V_O defect in amorphous InGaZnO4 with a low density of 5.24 g/cm³, 168-atom model no. 7 | r2SCAN + transition-state theory (remark: a learned potential made the glass; not checked against measurements; corrected for the glass's own relaxation; a lower path may be missing) | activation energy E_a for diffusion of the defect with charge +2 between 100 and 400 °C 1.48 eV | common logarithm of the pre-exponential diffusion constant D₀ in cm² s⁻¹, charge state +2, 100 to 400 °C -0.3